First-principles data

## wurtzite AlN [P63mc], Sc on Al's site next to Zr on Al's site, charge 0, spin 1/2, about C1 symmetry, nucleus: Al with 4 N at 1.88 to 1.89 Å, 3.2 Å from the atom with the most spin
PBEsol on HSE06 geometries results
remark: the isotropic part lacks core polarization
²⁷Al Fermi contact coupling A<sub>iso</sub>: 19.4 MHz
b(²⁷Al) = (A<sub>∥</sub> − A<sub>iso</sub>)/2: 0.69 MHz

## α-Al2O3 [R-3c], Mg on Al's site next to Y on Al's site, charge +1, spin 1, about C1 symmetry, nucleus: Al with 6 O at 1.83 to 2.01 Å, 1.88 Å from the atom with the most spin
HSE06 results
remark: the isotropic part lacks core polarization
²⁷Al Fermi contact coupling A<sub>iso</sub>: -12.8 MHz
b(²⁷Al) = (A<sub>∥</sub> − A<sub>iso</sub>)/2: 0.56 MHz